DFT results

We ran r²SCAN+rVV10 on AgIrCl6 [C2, monoclinic] and found that its in-plane electron mass is 4.4 m₀, its density of states effective mass for electrons is 8.7 m₀, its electron effective density of states (Nc) at 300 K is 6.5e+20 cm^-3, its separation between the lowest conduction band and the next one of the same spin is 0.01 eV, its effective mass of holes is 3.6 m₀ and its intralayer hole effective mass is 3.1 m₀. When Al2Te5 [Cmc21] is calculated with r²SCAN+rVV10, the in-plane electron mass is 0.33 m₀, the density of states effective mass for electrons is 1.2 m₀, the electron effective density of states (Nc) at 300 K is 3.2e+19 cm^-3, the energy offset of the second conduction band from the first is 0.07 eV, the effective mass of holes is 0.63 m₀ and the intralayer hole effective mass is 0.55 m₀.